First-principles data

BaMg4La (F-43m, no. 216), La_i⁰ defect, cell size N_atoms = 24 | PBEsol | maximum displacement of a host atom from its unrelaxed position 1.341 Å
In2SiGeO7 (Imma, no. 74) | r2SCAN | directionally averaged hole effective mass (harmonic mean) 4.376 mₑ
InGaTe2 (P-6m2, no. 187), Cd_In defect, 1 in every 8 substituted | LDA (remark: doubtful) | net spin magnetisation per cell 0.000 Bohr magnetons | highest spin magnetic moment among all atomic sites 0.000 Bohr magnetons
InGaAl2O6 (R3, no. 146) | PBEsol | ΔH_f -2.39 eV/atom
CaCd3(111) (Pm-3m, no. 221), film thickness 5.3 Å | r2SCAN (remark: doubtful) | DOS near E_F (about ±0.2 eV) 0.533 states/eV per atom
Ti2WAl9 (P4/mmm, no. 123), V_Al⁰ defect (site 1 of 4), cell size N_atoms = 24 | PBEsol | average outward displacement of the defect's nearest neighbors -0.036 Å | maximum displacement of a host atom from its unrelaxed position 0.059 Å
SnGeP4O14 (P1, no. 1), Si_P defect (site 3 of 4), x_Si = 12.5% | revPBE | net spin magnetisation per cell 1 Bohr magnetons | highest spin magnetic moment among all atomic sites 0.184 Bohr magnetons
TiIrO3 (R3c) | PBE | total magnetic moment per atom 0.20 μB per atom
Ag2CO3 (P21/m), (001) surface, 4.9 Å film | PBE | E_vac − E_VBM 5.79 eV
Al12Ag3Au (Im-3m) | EAM (force field) | volume per atom 16.7 Å3/atom
In3Al2P5 (Imm2, no. 44) | GFN1-xTB (tight binding) | bulk modulus B_0 69 GPa
CrCoS2Br2, sheet | HSE03 | computed band gap 1.20 eV